PBEsol predicts that CsSr5N10 [P4/mmm, no. 123] has a bulk modulus B of 51 GPa. r²SCAN predicts that Zr3TaC4 [Pm-3m, no. 221] has a bulk modulus B of 257 GPa. r²SCAN predicts that Ba3(BO3)P [P6_3/mmc, no. 194] has a bulk modulus B of 49 GPa. r²SCAN predicts that MgVO3 [P-1, no. 2] has a bulk modulus B of 174 GPa. PBEsol predicts that Ti25Mo5N29 [P4/m, no. 83] has a bulk modulus B of 308 GPa. r²SCAN predicts that Zr3TaN4 [Pm-3m] has a bulk modulus B of 284 GPa. r²SCAN gives InSe [P-3m1] a bulk modulus B of 19 GPa. Experiment gives InSe (phase not stated) a bulk modulus of 24 GPa. r²SCAN predicts that Sr4GeO3 [Cmcm] has a bulk modulus B of 66 GPa. r²SCAN gives SrY3Si4 [Pmmn] a bulk modulus B of 69 GPa. r²SCAN predicts that CsPd9Ag6S2 [P-3, no. 147] has a bulk modulus B of 62 GPa. r²SCAN+rVV10 gives Ga2SeS [P6_3mc, no. 186] a bulk modulus B of 34 GPa. r²SCAN+rVV10 gives Ga2AlAs3 [Pmn2_1, no. 31] a bulk modulus B of 76 GPa.